Simulation summary

Si2N2O (Cmc21, #36), (110) surface plane, 14.0 Å film by LDA => E_surf 2.11 J m⁻²
face-centered cubic Co, (110) surface plane, 13.7 Å film by PBE => E_surf 2.48 J m⁻² [experiment: Co (Fm-3m): mean surface energy 2.282 J/m² (high temperature, near melting point)]
rock-salt CaSe, (001) surface plane, 11.9 Å film by PBE => E_surf 0.37 J m⁻²
FeNaAs (P4/nmm, #129), (100) surface plane, 7.7 Å film by LDA (remark: doubtful: it includes the strain energy of another functional's geometry) => E_surf 1.27 J m⁻²
hexagonal CdTe, (10-10) surface plane, 11.9 Å film by PBEsol => E_surf 0.25 J m⁻²
NbSiC2 (P63mc, #186), (10-10) surface plane, 11.1 Å film by PBEsol => E_surf 1.65 J m⁻²
Cu2Pt (P-3m1, #164), (11-20) surface plane, 5.4 Å film by SevenNet-l3i5 (machine-learned potential) => E_surf 1.88 J m⁻²
beta-HgS, (110) surface plane, 8.3 Å film by SevenNet-0 (machine-learned potential) => E_surf 0.10 J m⁻²
SrZn2Sb2 (P-3m1), (11-20) surface, 9.0 Å film by r²SCAN (remark: doubtful: it includes the strain energy of another functional's geometry) => E_surf 0.48 J m⁻²
InGaAsSb (P3m1), (11-20) surface, 10.7 Å film by PET-OMAD-S+D3(BJ) (machine-learned potential) => E_surf 0.73 J m⁻²
TiAl (P-6m2), (11-20) surface, 7.2 Å film by MEAM (force field) => E_surf 1.77 J m⁻²
Pb2Mg (P-6m2, #187), (11-20) surface plane, 6.9 Å film by LDA (remark: doubtful: it includes the strain energy of another functional's geometry) => E_surf 0.48 J m⁻²
Hf2S3O (P21), (001) surface, 19.7 Å film by CHGNet 0.3.0 (machine-learned potential) => E_surf 0.56 J m⁻²
NiAs-type CrSb, (11-20) surface plane, 7.9 Å film by PBE (remark: doubtful: it includes the strain energy of another functional's geometry) => E_surf 1.02 J m⁻²
Al4Ba (I4/mmm, #139), (100) surface plane, 6.8 Å film by PBE (remark: doubtful: it includes the strain energy of another functional's geometry) => E_surf 0.80 J m⁻²
ordered Cd0.75Zn0.25S0.5Se0.5 (Cm, #8), (010) surface plane, 10.4 Å film by PBE => E_surf 0.28 J m⁻²